According to r2SCAN+rVV10//rev-vdW-DF2, the AlH(CH3)2* → AlH(CH3)* + CH3* step on a mixed Al/Co-terminated CoAl(110) slab carrying 6.6 co-adsorbed CO per nm² (lateral cell area: 0.91 nm²) (remark: this method puts whole depositions too far uphill; the slab's lower magnetic state isn't used) has a Δ_rE for separately adsorbed species of -0.60 eV.

According to hybrid DFT (HSE06), a C-for-Ga substitution in Ga3AlP4 (space group No. 215) (ordered alloy, elemental reference states for all atomic chemical potentials) (remark: not checked against measurements) has a formation energy (E_F = E_g/2) of 4.66 eV, a most stable charge state with the Fermi level at midgap of 1 e, a defect formation energy of the +1 charge state for E_F at the valence band edge of 3.51 eV and a defect formation energy of the -1 charge state for E_F at the valence band edge of 6.59 eV.

At the r2SCAN on r2SCAN+rVV10 geometries level, intact adsorbed Ti(OiPr)4 on bare (0001) face of beta-Si3N4 (surface concentration Γ = 0.67 nm⁻²) (remark: the surface is metastable, as it has a lower form) shows a ΔE_vac (adsorbate-covered minus adsorbate-free surface) of -1.58 eV.

At the DD-PBE0 on HSE06 geometries level, Nb on Si's site in zinc-blende SiGe (space group F-43m) (an ordered alloy, charge 0, spin 1/2, about D2d symmetry, nucleus: Ge with 3 Si at 2.39 to 2.40 Å and 1 Nb at 2.54 Å, 2.54 Å from the atom with the most spin, mean of 4 alike) shows a net unpaired spin inside the atomic Voronoi polyhedron of 0.012 electrons.

At the DFT (r2SCAN) level, a Ga atom (bonded to 5 O; 3.38 Å from the defect) at an O vacancy holding one H (charge -1; as H on metal; the missing O was bonded to 2 Ga and 1 Zn; nearest metals Ga at 1.8 Å, Ga at 1.8 Å, Zn at 2.4 Å, Zn at 3.0 Å and Zn at 3.3 Å) in a-Ga-Zn-O (cation ratio Ga:Zn = 1:1) (remark: not checked against measurements; a learned potential made the glass; metals trap two of the electrons; without the cell's charged background, about 0.2 eV higher per unit of positive charge; with the core hole its sign may differ) shows a ΔE_B(Ga 1s, initial state) with respect to the pristine-film Ga average of -0.31 eV and an initial-state contribution to the Ga 1s binding energy shift, referenced to the same atom with no defect present of -0.09 eV.

At the HSE06 on r2SCAN+rVV10 geometries level, antipolar Pbca-Hf0.25Zr0.75O2 with 6.25% of the host cations replaced by silicon (zero pressure, one Zr23Hf7Si2O64 SQS) (remark: not checked against measurements; a more distorted form of the stress-free polar phase is lower) shows an energy relative to the polar orthorhombic Pca2_1 phase of 28.9 meV per formula unit.

At the r2SCAN+rVV10 + harmonic transition-state theory on rescaled r2SCAN geometries and vibrations level, He migration by the interstitial mechanism in RuO2 (space group P42/mnm) (in the fastest direction, along [001], under 1 bar of He, as if the solution stayed dilute and no compound formed) (remark: not checked against measurements; run without spin, though r2SCAN would give the crystal moments; rough, as the barrier is comparable to kT) shows a base-10 logarithm of the permeability in atoms per meter per second at 100 °C of -14.8, a base-10 logarithm of the permeability in atoms per meter per second at 400 °C of -1.2 and a base-10 logarithm of the permeability in atoms per meter per second at 800 °C of 5.1.

At the r2SCAN+rVV10 level, an O dangling bond (backed by one Si) with added H near the interface of amorphous SiO2 on monolayer MoS2 (depth in a-SiO2 = 0.7 Å, relative to interface 2) (remark: one site in one model; includes a wider rearrangement of the stack; a lower structure may be missing; the same calculation in HSE06 missed its lab check) shows a passivation reaction energy (negative if exothermic) exchanging atoms with H2 molecules at a Fermi level at mid-gap of monolayer MoS2 of -2.30 eV.

According to DD-PBE0 on HSE06 geometries, a defect pair of an Al-for-In substitution and a Mo-for-In substitution in bixbyite In2O3 (charge +1, spin 1, on the In site with 6 O at a mean 2.18 Å and the In site with 6 O at a mean 2.19 Å, about C1 symmetry, nucleus: In with 6 O at 2.12 to 2.26 Å, 3.3 Å from the atom with the most spin) (remark: the isotropic part lacks core polarization) has a Fermi contact hyperfine parameter a of ¹¹⁵In of 115 MHz and a b(¹¹⁵In) (A∥ = a + 2b) of 1.78 MHz.

According to PBEsol on HSE06 geometries, a defect pair of a Ti-for-Hf substitution and a Zr-for-Hf substitution in polar orthorhombic HfO2 (space group No. 29) (charge -2, spin 1, about C1 symmetry, nucleus: Ti with 7 O at 2.15 to 2.40 Å, part of the defect and with the most spin) (remark: not checked against measurements; the electron may be partly the host's own) has a ⁴⁷Ti QCC of -24.9 MHz.

At the DFT (r2SCAN) level, interstitial H in tetragonal SrTiO3 (space group I4/mcm) (charge +1, C1 but nearly C2v symmetry, local vibrational mode: the 2nd highest of 2, a bend or wag of H across its bond to O) (remark: the perfect host has unstable modes in r2SCAN) shows a harmonic vibrational frequency of 957 cm⁻¹.

According to PBEsol + transition-state theory with r2SCAN vibrations, Si_ads on the Si/W-terminated (110) surface of WSi2 (C11b) (unreconstructed surface) (remark: the same calculation in r2SCAN missed its lab check on pure metals' adatoms; this ideal face wouldn't be stable in equilibrium) has a log10 of the surface-defect hopping diffusivity in cm²/s at 300 °C, parallel to [-110] of -7.6.

According to RPBE//rev-vdW-DF2, the surface reaction CH3C(O)CHCHCHCH* + O* ⟶ CH2C(O)CHCHCHCH* + OH* on the Pt(111) slab (remark: not checked against measurements) has a Δ_rE for separately adsorbed species of 0.05 eV.

At the r2SCAN molecular dynamics level, the recoil ejection of S from the surface of initially adsorbate-free Cu(110) slab with S added at an areal density of 16.7 nm⁻² (T = 0 K, cell area A = 0.72 nm², E_recoil = 5.734 eV, outward and ⊥ surface, outermost S bound to 4 substrate Cu atoms, single trajectory) shows an attractive force drawing S back to the surface after 129.6 fs of 0.26 eV/Å.

At the r2SCAN-D4/SMD//B3LYP-D4 level, the Ge-O bond-breaking reaction in wet etching of Ge silicate by aqueous H3PO4 (cluster model GeF3-OSi(OH)3) (with 3 extra explicit water molecules and 1 M etchant, via an associative route) (remark: this method missed its lab check; no saddle was found, so a constrained structure stands in for it) shows a relative Gibbs energy of TS1 (Ge-O formation, 25 °C, separated reactants taken as zero) of 5.5 kJ/mol.

According to DFT (r2SCAN), an O atom (bonded to 1 In and 2 Ga; 3.22 Å from the defect) at interstitial H (charge -1; as a hydroxyl; nearest metals Ga at 2.5 Å, Ga at 2.5 Å, Ga at 2.6 Å, Ga at 2.6 Å and Ga at 2.9 Å) in a-In-Ga-O (cation ratio In:Ga = 1:5) (remark: not checked against measurements; a learned potential made the glass; metals trap two of the electrons, and in HSE06 such forms are almost never as stable as charge +1; includes a lasting rearrangement of the glass; without the cell's charged background, about 0.2 eV higher per unit of positive charge; with the core hole its sign may differ) has a ΔE_B(O 1s, initial state) with respect to the pristine-film O average of 0.40 eV and an initial-state contribution to the O 1s binding energy shift, referenced to the same atom with no defect present of 0.03 eV.

According to B2GP-PLYP-D3(BJ)//ωB97X-D3(BJ), the gas-phase ion-pair formation e⁻ + SeH(NEt2) → SeH⁻ + NEt2⁺ (rearranged) + e⁻ (remark: not checked against measurements) has a thermodynamic threshold (T = 0 K) of 4.99 eV.

According to r2SCAN on r2SCAN+rVV10 geometries, γ-InSe (R3m) doped with Si on 3.12% of the In sites (5.3×10²⁰ cm⁻³) (bulk layered crystal, periodic array of neutral dopants, site beside 3 Se and 1 In (in its layer's upper half, along z), at the undoped r2SCAN+rVV10 lattice, site symmetry 3m) (remark: the same calculation in HSE06 missed its lab check; another form is close in energy, and other methods may prefer it) has a spin-orbit correction to the optical effective mass m*_opt in a rigid-band model of the pristine host at equal electron density of 1 %.

According to DFT (r2SCAN), a defect pair of a P-for-Si substitution and a P-for-Si substitution in ZrSiO4 (space group No. 141) (charge 0, atom: P with 4 O at 1.53 to 1.55 Å, part of the defect) has a ground-state partial charge on phosphorus from Bader analysis of 3.75 e.

At the HSE06-D3(BJ)//r2SCAN+rVV10 level, the etch step (*Si)2CCl2 + Cl(g) → (*Si)CCl3 + *Si• (Cl• breaking the C-Si back bond, from the C side; once the site has reacted with 1 Cl2; C in place of the reacting Si atom) on Si(100)-(2×1) passivated with one Cl per dimer atom (two per dimer) (A = 1.18 nm² per surface cell) (remark: not checked against measurements; includes the strain of a crowded layer; other bonds change too; without the halogen atom's spin-orbit coupling) shows a reaction energy referenced to the separated reactants of -2.64 eV.

According to hybrid DFT (HSE06), N on O's site next to Nb on Zr's site in monoclinic ZrO2 (space group P21/c) (charge +1, spin 1/2, on the O site with 3 Zr at a mean 2.09 Å, about C1 symmetry, nucleus: Zr with 6 O at 2.03 to 2.27 Å and 1 N at 2.25 Å, 2.25 Å from the atom with the most spin) (remark: this charge is never the stable one) has a net unpaired spin inside the atomic Voronoi polyhedron of -0.008 electrons, a s-orbital spin population in the atom's PAW sphere of -0.002 electrons and a d contribution to the site's PAW-sphere spin magnetisation of -0.008 electrons.

At the r2SCAN+rVV10 level, a cluster of 3 Fe atoms on pristine, unpassivated wurtzite ZnO(10-10) (most stable configuration found, no reaction with the surface) (remark: this method missed its lab check; rests on an intact structure that is metastable against reacting with the surface) shows a binding energy per atom relative to isolated adatoms (positive = bound) of 0.41 eV, a detachment energy of one atom to an isolated adatom of 0.70 eV, a ΔE per atom relative to bulk metal of 1.84 eV and an average binding energy per atom of the supported cluster, free-atom reference (positive = bound) of 3.04 eV.

According to HSE06 on r2SCAN geometries, an O atom (bonded to 4 In; 2.87 Å from the defect) at interstitial H (charge +1; as a hydroxyl; nearest metals In at 2.6 Å, In at 2.6 Å, In at 2.6 Å, In at 2.8 Å and In at 3.2 Å) in a-In-Ga-O (cation ratio In:Ga = 3:1) (remark: such values missed their lab check; a learned potential made the glass; includes a lasting rearrangement of the glass) has a ¹⁷O quadrupole coupling constant (C_Q) of -2.97 MHz.

According to optB88-vdW//rev-vdW-DF2, the reaction Rh(CH2CHCH2)(CO)2* → Rh(CH2CHCH)(CO)2* + H* on Al/Rh-terminated RhAl(110) precovered with 4.0 C2H5 per nm² (1.01 nm² cell) (remark: the same calculation in rev-vdW-DF2 missed its lab check on clean surfaces' barriers; the layer rearranges into a higher form than its reference, and a lower one may exist; the barrier may be too high, as the path starts above the reactants' lowest state) has an activation barrier relative to the adsorbed reactant of 1.61 eV.